Computed values

According to DFT (r2SCAN), Au on 4H-SiC(000-1) has an energy per unit interface area of 1.36 J m-2.
At the DFT (r2SCAN) level, a Ta5Si3 contact to Si(001), with S segregation shows an energy per unit interface area of 1.34 J m-2.